First-principles data

| Crystal | Symmetry | Functional | Bulk modulus [GPa] |
|---|---|---|---|
| Li5Pd | P-62m | hybrid DFT (HSE06) | 26 |
| B2NP | P-4m2, No. 115 | DFT-PBEsol | 232 |
| MgHgIn2F10 | P-1, No. 2 | DFT (r2SCAN) | 33 |
| LaAuAs | P6_3/mmc, No. 194 | HISS | 94 |